DFT results

| Compound | Space group | Theory | Calculated band gap [eV] |
|---|---|---|---|
| tetragonal Ga4GeSb2S | I-42m, No. 121 | HSE06 | 0.77 |
| orthorhombic Al10Rh2Sr | Cmcm, No. 63 | r²SCAN | 0.00 |